Computed values

According to r²SCAN, an O atom (bonded to 2 In and 1 Ga; 2.90 Å from the defect) at interstitial H (charge -1; as H on metal; nearest metals Ga at 1.5 Å, Ga at 2.5 Å, Zn at 2.8 Å, Ga at 3.3 Å and Ga at 3.4 Å) in low-density amorphous InGaZnO₄ (5.53 g/cm³) (remark: such values missed their lab check; a learned potential made the glass; usually not the lowest form at this charge; includes a lasting rearrangement of the glass) has a ¹⁷O quadrupole coupling constant (C_Q) of 4.38 MHz and a quadrupole asymmetry parameter η of 0.70.
At the LAK on r2SCAN geometries level, an O atom (bonded to 2 In and 1 Ga; 3.05 Å from the defect) at interstitial H (charge -1; as H on metal; nearest metals In at 1.7 Å, In at 3.1 Å, In at 3.3 Å, Ga at 3.6 Å and Zn at 3.7 Å) in amorphous InGaZnO_x (In/Ga/Zn molar ratio 3/1/2) (remark: such values missed their lab check; a learned potential made the glass; usually not the lowest form at this charge) shows a ¹⁷O quadrupole coupling constant (C_Q) of 4.76 MHz.
According to r2SCAN with semicore states, an O atom (bonded to 2 Ga and 2 Zn at 1.84 to 2.44 Å) in amorphous InGaZnO_x (In/Ga/Zn molar ratio 1/2/1) (melt-quench model no. 1, without defects) (remark: such values missed their lab check; a learned potential made the glass) has a ¹⁷O quadrupole coupling constant (C_Q) of 3.97 MHz.
At the LAK on r2SCAN geometries level, an O atom (bonded to 2 Ga and 1 Zn; 3.12 Å from the defect) at an O vacancy (charge +2; the missing O was bonded to 1 In, 1 Ga and 2 Zn; nearest metals In at 2.4 Å, Zn at 2.5 Å, Zn at 2.8 Å, Ga at 3.0 Å and Ga at 3.3 Å) in amorphous InGaZnO_x (In/Ga/Zn molar ratio 1/3/2) (remark: such values missed their lab check; a learned potential made the glass) shows a ¹⁷O quadrupole coupling constant (C_Q) of 4.46 MHz.